Computed values

Q: What does optB88-vdW give for Re1 S2 Se2 W1 (P3m1)?
A: The DOS within ~0.2 eV of EF is 0.616 states/eV per atom.

Q: What does PBE give for Ag3 Mn1 (Cmmm) (remark: not the ground state)?
A: The DOS within ~0.2 eV of EF is 0.466 states/eV per atom, the average band velocity magnitude at EF is 5.325 10⁵ m/s, the spin polarization P close to the Fermi level is -38.65 % and the maximum site-projected spin moment is 3.743 μB.

Task: estimate the PBEsol result for Al1 Mn3 (I4/mmm) ((001) biaxial strain, ε = +2%).
Answer: DOS within ~0.2 eV of EF 0.933 states/eV per atom, average band velocity magnitude at EF 2.550 10⁵ m/s, spin polarization P close to the Fermi level -53.61 %, maximum site-projected spin moment 2.538 μB, E_strained − E_unstrained 3.161 meV/atom and average in-plane stress (tensile positive) 2.199 GPa

Task: estimate the r2SCAN result for Al1 Ru2 Ta1 (P4/mmm) (sheared by +5.4% between the [100] and [001] axes).
Answer: DOS within ~0.2 eV of EF 0.210 states/eV per atom, average band velocity magnitude at EF 4.828 10⁵ m/s, E_strained − E_unstrained 16.00 meV/atom and stress in shear 6.470 GPa

Task: estimate the PBE result for Sr2TiOsS6 (I4/m).
Answer: DOS within ~0.2 eV of EF 0.648 states/eV per atom

Task: estimate the r2SCAN result for Pr2PdO4 (I4/mmm).
Answer: DOS within ~0.2 eV of EF 0.249 states/eV per atom

Task: estimate the LDA result for Cu3 S4 Zn1 (P4mm).
Answer: DOS within ~0.2 eV of EF 0.369 states/eV per atom

Task: estimate the rev-vdW-DF2 result for Ge2 Te5 V2 (P3̄m1).
Answer: DOS within ~0.2 eV of EF 0.846 states/eV per atom, spin polarization P close to the Fermi level 95.22 % and maximum site-projected spin moment 2.043 μB